First-principles data

SrGa2Se2Te2 [Cccm] / vdW-DF3-opt1 / directionally averaged hole effective mass (harmonic mean): 0.594 mₑ
HfNbN [Cmmm] / r²SCAN / cell volume per atom: 14.5 Å³/atom